{"formula": "AlWO₄", "sg": "C2/m", "xc": "r2SCAN+U", "phonon contribution to the Helmholtz free energy (T = 50 K) [meV atom⁻¹]": 83, "phonon contribution to the Helmholtz free energy (T = 100 K) [meV atom⁻¹]": 82, "phonon contribution to the Helmholtz free energy (T = 200 K) [meV atom⁻¹]": 77, "phonon contribution to the Helmholtz free energy (T = 298 K) [meV atom⁻¹]": 66, "phonon contribution to the Helmholtz free energy (T = 600 K) [meV atom⁻¹]": -1, "phonon contribution to the Helmholtz free energy (T = 1000 K) [meV atom⁻¹]": -144}
{"formula": "Mg₂ZnSe₂S", "sg": "Cmc2₁", "xc": "r²SCAN", "phonon contribution to the Helmholtz free energy (T = 50 K) [meV atom⁻¹]": 36, "phonon contribution to the Helmholtz free energy (T = 100 K) [meV atom⁻¹]": 32, "phonon contribution to the Helmholtz free energy (T = 200 K) [meV atom⁻¹]": 15, "phonon contribution to the Helmholtz free energy (T = 298 K) [meV atom⁻¹]": -13, "phonon contribution to the Helmholtz free energy (T = 600 K) [meV atom⁻¹]": -140, "phonon contribution to the Helmholtz free energy (T = 1000 K) [meV atom⁻¹]": -367}
{"formula": "Ba2LaFeO6", "sg": "Fm-3m", "xc": "r2SCAN+U", "phonon contribution to the Helmholtz free energy (T = 50 K) [meV atom⁻¹]": 51, "phonon contribution to the Helmholtz free energy (T = 100 K) [meV atom⁻¹]": 48, "phonon contribution to the Helmholtz free energy (T = 200 K) [meV atom⁻¹]": 34, "phonon contribution to the Helmholtz free energy (T = 298 K) [meV atom⁻¹]": 11, "phonon contribution to the Helmholtz free energy (T = 600 K) [meV atom⁻¹]": -97, "phonon contribution to the Helmholtz free energy (T = 1000 K) [meV atom⁻¹]": -298}
{"formula": "TiAl₂", "sg": "I4₁/amd", "xc": "r²SCAN", "phonon contribution to the Helmholtz free energy (T = 50 K) [meV atom⁻¹]": 49, "phonon contribution to the Helmholtz free energy (T = 100 K) [meV atom⁻¹]": 48, "phonon contribution to the Helmholtz free energy (T = 200 K) [meV atom⁻¹]": 39, "phonon contribution to the Helmholtz free energy (T = 298 K) [meV atom⁻¹]": 21, "phonon contribution to the Helmholtz free energy (T = 600 K) [meV atom⁻¹]": -74, "phonon contribution to the Helmholtz free energy (T = 1000 K) [meV atom⁻¹]": -259}
{"formula": "SrCaFe(PO4)2", "sg": "P-1", "xc": "r2SCAN+U", "phonon contribution to the Helmholtz free energy (T = 50 K) [meV atom⁻¹]": 82, "phonon contribution to the Helmholtz free energy (T = 100 K) [meV atom⁻¹]": 81, "phonon contribution to the Helmholtz free energy (T = 200 K) [meV atom⁻¹]": 72, "phonon contribution to the Helmholtz free energy (T = 298 K) [meV atom⁻¹]": 56, "phonon contribution to the Helmholtz free energy (T = 600 K) [meV atom⁻¹]": -26, "phonon contribution to the Helmholtz free energy (T = 1000 K) [meV atom⁻¹]": -186}
{"formula": "Ti₃VN₄", "sg": "Pm3̄m", "xc": "r²SCAN", "phonon contribution to the Helmholtz free energy (T = 50 K) [meV atom⁻¹]": 73, "phonon contribution to the Helmholtz free energy (T = 100 K) [meV atom⁻¹]": 73, "phonon contribution to the Helmholtz free energy (T = 200 K) [meV atom⁻¹]": 67, "phonon contribution to the Helmholtz free energy (T = 298 K) [meV atom⁻¹]": 55, "phonon contribution to the Helmholtz free energy (T = 600 K) [meV atom⁻¹]": -18, "phonon contribution to the Helmholtz free energy (T = 1000 K) [meV atom⁻¹]": -169}
{"formula": "K₂Li₁₄Pb₃O₁₄", "sg": "Immm", "xc": "r²SCAN", "phonon contribution to the Helmholtz free energy (T = 50 K) [meV atom⁻¹]": 68, "phonon contribution to the Helmholtz free energy (T = 100 K) [meV atom⁻¹]": 66, "phonon contribution to the Helmholtz free energy (T = 200 K) [meV atom⁻¹]": 58, "phonon contribution to the Helmholtz free energy (T = 298 K) [meV atom⁻¹]": 42, "phonon contribution to the Helmholtz free energy (T = 600 K) [meV atom⁻¹]": -41, "phonon contribution to the Helmholtz free energy (T = 1000 K) [meV atom⁻¹]": -206}
{"formula": "BiSbSe₃", "sg": "Pnma", "xc": "r2SCAN+rVV10", "phonon contribution to the Helmholtz free energy (T = 50 K) [meV atom⁻¹]": 18, "phonon contribution to the Helmholtz free energy (T = 100 K) [meV atom⁻¹]": 11, "phonon contribution to the Helmholtz free energy (T = 200 K) [meV atom⁻¹]": -19, "phonon contribution to the Helmholtz free energy (T = 298 K) [meV atom⁻¹]": -60, "phonon contribution to the Helmholtz free energy (T = 600 K) [meV atom⁻¹]": -230, "phonon contribution to the Helmholtz free energy (T = 1000 K) [meV atom⁻¹]": -517}
{"formula": "Mn₂TiTe₆", "sg": "C2/m", "xc": "r2SCAN+rVV10", "phonon contribution to the Helmholtz free energy (T = 50 K) [meV atom⁻¹]": 21, "phonon contribution to the Helmholtz free energy (T = 100 K) [meV atom⁻¹]": 15, "phonon contribution to the Helmholtz free energy (T = 200 K) [meV atom⁻¹]": -13, "phonon contribution to the Helmholtz free energy (T = 298 K) [meV atom⁻¹]": -51, "phonon contribution to the Helmholtz free energy (T = 600 K) [meV atom⁻¹]": -214, "phonon contribution to the Helmholtz free energy (T = 1000 K) [meV atom⁻¹]": -489}
{"formula": "half-Heusler LiMgBi", "sg": "F-43m", "xc": "r2SCAN+rVV10", "phonon contribution to the Helmholtz free energy (T = 50 K) [meV atom⁻¹]": 32, "phonon contribution to the Helmholtz free energy (T = 100 K) [meV atom⁻¹]": 28, "phonon contribution to the Helmholtz free energy (T = 200 K) [meV atom⁻¹]": 8, "phonon contribution to the Helmholtz free energy (T = 298 K) [meV atom⁻¹]": -23, "phonon contribution to the Helmholtz free energy (T = 600 K) [meV atom⁻¹]": -159, "phonon contribution to the Helmholtz free energy (T = 1000 K) [meV atom⁻¹]": -399}
{"formula": "ordered BiSbTe₁.₅Se₁.₅", "sg": "R3m", "xc": "r2SCAN+rVV10", "phonon contribution to the Helmholtz free energy (T = 50 K) [meV atom⁻¹]": 16, "phonon contribution to the Helmholtz free energy (T = 100 K) [meV atom⁻¹]": 8, "phonon contribution to the Helmholtz free energy (T = 200 K) [meV atom⁻¹]": -23, "phonon contribution to the Helmholtz free energy (T = 298 K) [meV atom⁻¹]": -66, "phonon contribution to the Helmholtz free energy (T = 600 K) [meV atom⁻¹]": -242, "phonon contribution to the Helmholtz free energy (T = 1000 K) [meV atom⁻¹]": -536}
{"formula": "TmRuSi", "sg": "Pnma", "xc": "r²SCAN", "phonon contribution to the Helmholtz free energy (T = 50 K) [meV atom⁻¹]": 34, "phonon contribution to the Helmholtz free energy (T = 100 K) [meV atom⁻¹]": 31, "phonon contribution to the Helmholtz free energy (T = 200 K) [meV atom⁻¹]": 13, "phonon contribution to the Helmholtz free energy (T = 298 K) [meV atom⁻¹]": -15, "phonon contribution to the Helmholtz free energy (T = 600 K) [meV atom⁻¹]": -144, "phonon contribution to the Helmholtz free energy (T = 1000 K) [meV atom⁻¹]": -373}
{"formula": "CaGa2Te4", "sg": "Cccm", "xc": "r2SCAN+rVV10", "phonon contribution to the Helmholtz free energy (T = 50 K) [meV atom⁻¹]": 21, "phonon contribution to the Helmholtz free energy (T = 100 K) [meV atom⁻¹]": 14, "phonon contribution to the Helmholtz free energy (T = 200 K) [meV atom⁻¹]": -13, "phonon contribution to the Helmholtz free energy (T = 298 K) [meV atom⁻¹]": -51, "phonon contribution to the Helmholtz free energy (T = 600 K) [meV atom⁻¹]": -214, "phonon contribution to the Helmholtz free energy (T = 1000 K) [meV atom⁻¹]": -489}
{"formula": "Ca₂BN₂Cl", "sg": "Pnma", "xc": "r²SCAN", "phonon contribution to the Helmholtz free energy (T = 50 K) [meV atom⁻¹]": 74, "phonon contribution to the Helmholtz free energy (T = 100 K) [meV atom⁻¹]": 72, "phonon contribution to the Helmholtz free energy (T = 200 K) [meV atom⁻¹]": 62, "phonon contribution to the Helmholtz free energy (T = 298 K) [meV atom⁻¹]": 43, "phonon contribution to the Helmholtz free energy (T = 600 K) [meV atom⁻¹]": -49, "phonon contribution to the Helmholtz free energy (T = 1000 K) [meV atom⁻¹]": -224}
{"formula": "MnSnS₃", "sg": "Pnma", "xc": "r2SCAN+rVV10", "phonon contribution to the Helmholtz free energy (T = 50 K) [meV atom⁻¹]": 36, "phonon contribution to the Helmholtz free energy (T = 100 K) [meV atom⁻¹]": 32, "phonon contribution to the Helmholtz free energy (T = 200 K) [meV atom⁻¹]": 15, "phonon contribution to the Helmholtz free energy (T = 298 K) [meV atom⁻¹]": -13, "phonon contribution to the Helmholtz free energy (T = 600 K) [meV atom⁻¹]": -139, "phonon contribution to the Helmholtz free energy (T = 1000 K) [meV atom⁻¹]": -366}
{"formula": "wurtz-stannite Li₂CdGeS₄", "xc": "r²SCAN", "phonon contribution to the Helmholtz free energy (T = 50 K) [meV atom⁻¹]": 45, "phonon contribution to the Helmholtz free energy (T = 100 K) [meV atom⁻¹]": 42, "phonon contribution to the Helmholtz free energy (T = 200 K) [meV atom⁻¹]": 27, "phonon contribution to the Helmholtz free energy (T = 298 K) [meV atom⁻¹]": 3, "phonon contribution to the Helmholtz free energy (T = 600 K) [meV atom⁻¹]": -111, "phonon contribution to the Helmholtz free energy (T = 1000 K) [meV atom⁻¹]": -319}
{"formula": "BaEr2Se4", "sg": "Pnma", "xc": "r2SCAN+rVV10", "phonon contribution to the Helmholtz free energy (T = 50 K) [meV atom⁻¹]": 22, "phonon contribution to the Helmholtz free energy (T = 100 K) [meV atom⁻¹]": 16, "phonon contribution to the Helmholtz free energy (T = 200 K) [meV atom⁻¹]": -10, "phonon contribution to the Helmholtz free energy (T = 298 K) [meV atom⁻¹]": -47, "phonon contribution to the Helmholtz free energy (T = 600 K) [meV atom⁻¹]": -204, "phonon contribution to the Helmholtz free energy (T = 1000 K) [meV atom⁻¹]": -473}
{"formula": "MgZn2Se3", "sg": "Cc", "xc": "r²SCAN", "phonon contribution to the Helmholtz free energy (T = 50 K) [meV atom⁻¹]": 30, "phonon contribution to the Helmholtz free energy (T = 100 K) [meV atom⁻¹]": 26, "phonon contribution to the Helmholtz free energy (T = 200 K) [meV atom⁻¹]": 5, "phonon contribution to the Helmholtz free energy (T = 298 K) [meV atom⁻¹]": -26, "phonon contribution to the Helmholtz free energy (T = 600 K) [meV atom⁻¹]": -164, "phonon contribution to the Helmholtz free energy (T = 1000 K) [meV atom⁻¹]": -407}
{"formula": "ordered PtSe₁.₅S₀.₅", "sg": "P3̄m1", "xc": "r2SCAN+rVV10", "phonon contribution to the Helmholtz free energy (T = 50 K) [meV atom⁻¹]": 34, "phonon contribution to the Helmholtz free energy (T = 100 K) [meV atom⁻¹]": 31, "phonon contribution to the Helmholtz free energy (T = 200 K) [meV atom⁻¹]": 13, "phonon contribution to the Helmholtz free energy (T = 298 K) [meV atom⁻¹]": -15, "phonon contribution to the Helmholtz free energy (T = 600 K) [meV atom⁻¹]": -142, "phonon contribution to the Helmholtz free energy (T = 1000 K) [meV atom⁻¹]": -371}
{"formula": "Ba₂SrTeO₆", "sg": "R3̄", "xc": "r²SCAN", "phonon contribution to the Helmholtz free energy (T = 50 K) [meV atom⁻¹]": 55, "phonon contribution to the Helmholtz free energy (T = 100 K) [meV atom⁻¹]": 51, "phonon contribution to the Helmholtz free energy (T = 200 K) [meV atom⁻¹]": 37, "phonon contribution to the Helmholtz free energy (T = 298 K) [meV atom⁻¹]": 14, "phonon contribution to the Helmholtz free energy (T = 600 K) [meV atom⁻¹]": -94, "phonon contribution to the Helmholtz free energy (T = 1000 K) [meV atom⁻¹]": -295}
{"formula": "Zn₂SnSe₄", "sg": "I4̄", "xc": "r2SCAN+rVV10", "phonon contribution to the Helmholtz free energy (T = 50 K) [meV atom⁻¹]": 26, "phonon contribution to the Helmholtz free energy (T = 100 K) [meV atom⁻¹]": 21, "phonon contribution to the Helmholtz free energy (T = 200 K) [meV atom⁻¹]": -1, "phonon contribution to the Helmholtz free energy (T = 298 K) [meV atom⁻¹]": -35, "phonon contribution to the Helmholtz free energy (T = 600 K) [meV atom⁻¹]": -183, "phonon contribution to the Helmholtz free energy (T = 1000 K) [meV atom⁻¹]": -437}
{"formula": "Sr2PtRuO6", "sg": "C2/m", "xc": "r²SCAN", "phonon contribution to the Helmholtz free energy (T = 50 K) [meV atom⁻¹]": 59, "phonon contribution to the Helmholtz free energy (T = 100 K) [meV atom⁻¹]": 57, "phonon contribution to the Helmholtz free energy (T = 200 K) [meV atom⁻¹]": 46, "phonon contribution to the Helmholtz free energy (T = 298 K) [meV atom⁻¹]": 26, "phonon contribution to the Helmholtz free energy (T = 600 K) [meV atom⁻¹]": -70, "phonon contribution to the Helmholtz free energy (T = 1000 K) [meV atom⁻¹]": -255}
{"formula": "NaSn₂Cl₅", "sg": "Pnnm", "xc": "r2SCAN+rVV10", "phonon contribution to the Helmholtz free energy (T = 50 K) [meV atom⁻¹]": 23, "phonon contribution to the Helmholtz free energy (T = 100 K) [meV atom⁻¹]": 17, "phonon contribution to the Helmholtz free energy (T = 200 K) [meV atom⁻¹]": -9, "phonon contribution to the Helmholtz free energy (T = 298 K) [meV atom⁻¹]": -46, "phonon contribution to the Helmholtz free energy (T = 600 K) [meV atom⁻¹]": -203, "phonon contribution to the Helmholtz free energy (T = 1000 K) [meV atom⁻¹]": -472}
{"formula": "τ-boride Zr₂Ni₂₁B₆", "xc": "r²SCAN", "phonon contribution to the Helmholtz free energy (T = 50 K) [meV atom⁻¹]": 50, "phonon contribution to the Helmholtz free energy (T = 100 K) [meV atom⁻¹]": 48, "phonon contribution to the Helmholtz free energy (T = 200 K) [meV atom⁻¹]": 37, "phonon contribution to the Helmholtz free energy (T = 298 K) [meV atom⁻¹]": 17, "phonon contribution to the Helmholtz free energy (T = 600 K) [meV atom⁻¹]": -84, "phonon contribution to the Helmholtz free energy (T = 1000 K) [meV atom⁻¹]": -276}